At the PBEsol level, the band of the antisymmetric C-H stretch of CH3 bonded to Si (6 modes per cell) at the reacting site before the step O-SiMe3* + AlMe2(OiPr) → O-AlMe(OiPr)* + SiMe4 (earlier: SiMe3(NMe2) binds at O-H and loses NMe2 as HNMe2) on α-cristobalite SiO2(101) surface with 4.9 single silanol groups per nm² (1.6 nm² cell) (remark: not checked against measurements; rough, from few k-points) shows an in-plane infrared intensity Ix + Iy per cell of 15 km/mol.